First-principles data

Q: What does r2SCAN give for ScHfCo2 in Fm-3m?
A: The net magnetization is 0.28 μB per atom.

Task: estimate the r2SCAN result for NaAuCO3 in Pnma.
Answer: r2SCAN-calculated ε_inf 3.99